1. N6Sc5Y (Pmmm): TASK (remark: doubtful) electron effective mass 0.27 m_0
2. NO3Tl (R3m): rMS-RPBEl electron effective mass 1.60 m_0
3. Al3AsPSb (Cm): GGA-PBEsol (remark: doubtful) electron effective mass 0.33 m_0
4. H2HfTe (R3m): optB88-vdW electron effective mass 0.30 m_0